{"compound": "gas-phase dissociative electron attachment e⁻ + B(iPr)Cl2 → BCl2⁻ + iPr", "method": "ωB97M-V//ωB97X-D3(BJ)", "remark": "not checked against measurements", "minimum energy thermochemically required for the reaction at 0 K [eV]": 2.86}
{"compound": "gas-phase dissociative electron attachment e⁻ + InH2Et → InH2 + C2H5⁻", "method": "r2SCAN-D4//ωB97X-D3(BJ)", "remark": "not checked against measurements", "minimum energy thermochemically required for the reaction at 0 K [eV]": 2.64}
{"compound": "reaction ZrF4(PH3)(g) + e⁻ → ZrF4⁺(g) + PH3(g) + 2e⁻", "method": "ωB97M-V//ωB97X-D3(BJ)", "remark": "not checked against measurements", "minimum energy thermochemically required for the reaction at 0 K [eV]": 14.16}
{"compound": "electron-impact ion-pair formation from gas-phase GeF2(OH)2 giving GeF(OH)2⁺ and F⁻", "method": "B2GP-PLYP-D3(BJ)//ωB97X-D3(BJ)", "remark": "not checked against measurements", "minimum energy thermochemically required for the reaction at 0 K [eV]": 10.43}
{"compound": "dissociative electron attachment to gas-phase WCl3(NH2) forming NH2⁻ and WCl3", "method": "B2GP-PLYP-D3(BJ)//ωB97X-D3(BJ)", "remark": "not checked against measurements", "minimum energy thermochemically required for the reaction at 0 K [eV]": 3.02}
{"compound": "gas-phase dissociative electron attachment e⁻ + InMe2(OAc) → InMe2⁻ + OAc", "method": "ωB97M-V//ωB97X-D3(BJ)", "remark": "not checked against measurements", "minimum energy thermochemically required for the reaction at 0 K [eV]": 3.43}
{"compound": "the gas-phase ion-pair formation e⁻ + CoCp → Co⁺ + Cp⁻ + e⁻", "method": "r2SCAN-D4//ωB97X-D3(BJ)", "remark": "not checked against measurements", "minimum energy thermochemically required for the reaction at 0 K [eV]": 9.16}
{"compound": "gas-phase dissociative ionization e⁻ + GeCl4(NMe3) → GeCl4⁺ + NMe3 + 2 e⁻", "method": "ωB97M-V//ωB97X-D3(BJ)", "remark": "not checked against measurements", "minimum energy thermochemically required for the reaction at 0 K [eV]": 11.58}
{"compound": "the gas-phase dissociative electron attachment e⁻ + TeO2Br → TeOBr + O⁻", "method": "PBE0-D3(BJ)//ωB97X-D3(BJ)", "remark": "not checked against measurements", "minimum energy thermochemically required for the reaction at 0 K [eV]": 1.00}
{"compound": "electron-impact cracking of InCl2I gas to InCl2⁺ + I + 2e⁻", "method": "ωB97M-V//ωB97X-D3(BJ)", "remark": "not checked against measurements", "minimum energy thermochemically required for the reaction at 0 K [eV]": 10.65}
{"compound": "gas-phase dissociative ionization e⁻ + AlH2(iPr) → AlH2⁺ + iPr + 2 e⁻", "method": "r2SCAN-D4//ωB97X-D3(BJ)", "remark": "not checked against measurements", "minimum energy thermochemically required for the reaction at 0 K [eV]": 9.96}
{"compound": "gas-phase dissociative electron attachment e⁻ + disilazane → SiH3NHSiH2 + H⁻", "method": "B2GP-PLYP-D3(BJ)//ωB97X-D3(BJ)", "remark": "not checked against measurements", "minimum energy thermochemically required for the reaction at 0 K [eV]": 3.27}
{"compound": "the gas-phase dissociative ionization e⁻ + As(OMe)3 → As(OMe)2⁺ + OCH3 + 2 e⁻", "method": "ωB97M-V//ωB97X-D3(BJ)", "remark": "not checked against measurements", "minimum energy thermochemically required for the reaction at 0 K [eV]": 10.19}
{"compound": "the gas-phase dissociative ionization e⁻ + CHClBrI → CHBrI + Cl⁺ + 2 e⁻", "method": "B2GP-PLYP-D3(BJ)//ωB97X-D3(BJ)", "remark": "this method's mean absolute error is over its lab check's limit", "minimum energy thermochemically required for the reaction at 0 K [eV]": 15.98}
{"compound": "gas-phase dissociative electron attachment e⁻ + BMe2(NH2) → BMe(NH2) + CH3⁻", "method": "ωB97M-V//ωB97X-D3(BJ)", "remark": "not checked against measurements", "minimum energy thermochemically required for the reaction at 0 K [eV]": 4.45}
{"compound": "the gas-phase dissociative ionization e⁻ + Sb(vinyl)Cl2 → Sb(vinyl)Cl⁺ + Cl + 2 e⁻", "method": "ωB97M-V//ωB97X-D3(BJ)", "remark": "not checked against measurements", "minimum energy thermochemically required for the reaction at 0 K [eV]": 11.13}